When the reaction CH4* → CH3* + H* on Si-terminated tetragonal MoSi2(112) precovered with 6.5 CH3 per nm² (1.24 nm² cell) is calculated with harmonic transition-state theory on RPBE//rev-vdW-DF2 (remark: the surface itself rearranges; the layer rearranges into a higher form than its reference, and a lower one may exist; an adsorbed state may be short-lived; the layer has a lower arrangement that the search missed; may include a further rebuilding of the surface), the log10 of the backward rate constant in s⁻¹ (300 °C, per site at unit coverages) is 2.5.